Computed values

AgIn<sub>31</sub>Te<sub>16</sub>Se<sub>32</sub> [P1, no. 1] (nonmagnetic calculation) was studied in r2SCAN+rVV10, where its volume equals 33.7 Å³/atom.
Within r²SCAN, Lu<sub>16</sub>Zr<sub>15</sub>SnO<sub>56</sub> [Cm, no. 8] is found to have a volumetric mass density of 6.21 g/cm^3, an energy relative to competing phases of 133 meV per atom and a cohesive energy E<sub>c</sub> of 7.22 eV atom⁻¹.
Within r²SCAN, Pd5Au7 [C2/m] is found to have a magnetization M of 0.00 μ_B/atom.
Ca5In2As6 [Pbam] was studied in r²SCAN, where its rigidity modulus equals 33 GPa and its Young's modulus (Y) equals 81 GPa.
Within r2SCAN+U, La<sub>2</sub>Mo<sub>2</sub>O<sub>7</sub> [Pnnm, no. 58] is found to have a bulk modulus K of 136 GPa.
ScOI [Pmmn] was studied in r2SCAN+rVV10, where its magnetization M equals 0.00 μ_B/atom.
MoAs<sub>2</sub>O<sub>7</sub> [P2<sub>1</sub>/c, no. 14] was studied in a fit to the RPA's screening (on r2SCAN's bands), where its screening parameter μ equals 1.32 Å⁻¹.
Within HSE06, Mg<sub>2</sub>Sn<sub>3</sub>O<sub>8</sub> [P6<sub>3</sub>mc, no. 186] is found to have a computed electronic band gap of 3.96 eV.
the BaZn (221) surface [Pm-3m, no. 221] was studied in r²SCAN (remark: perhaps lowered by a distortion), where its specific surface energy equals 0.48 J m⁻².
Ba2MgUO6 [Fm-3m] was studied in r2SCAN+rVV10, where its bulk modulus K equals 121 GPa.
the Hf<sub>3</sub>Fe<sub>8</sub>Ga (11-20) surface [R3m, no. 160] (slab: large) was studied in r²SCAN, where its r²SCAN adsorption energy of F equals -2.407 eV.
Within r²SCAN, the (111) surface of Pd [Fm-3m] is found to have a r2SCAN-calculated adsorption energy E<sub>ads</sub> for CO of -2.09 eV.